DFT results

Formula	Space group	Method	Calculated bandgap energy [eV]	lab value
TaScN2	P6_3/mmc	HSE06 hybrid DFT	0.16	-
Be4MnV	F-43m	HSE06 hybrid DFT	0.00	-
Ba2HfSnO6	Fm-3m	HSE06 hybrid DFT	5.83	-
Ba5Mn6C2P6	Pm	r2SCAN meta-GGA	0.00	-
Ni2Lu3NaGe6	P6/mmm	r2SCAN meta-GGA	0.00	-
wurtzite zinc sulphide	-	DD-RSH-CAM with spin-orbit coupling	4.12	band gap 3.91 eV (2H, 2 K, gap at Gamma)
spinel Y2CaS4	-	r2SCAN meta-GGA	2.92	-
SnHgSr	P6_3mc	DFT (PBE)	0.00	-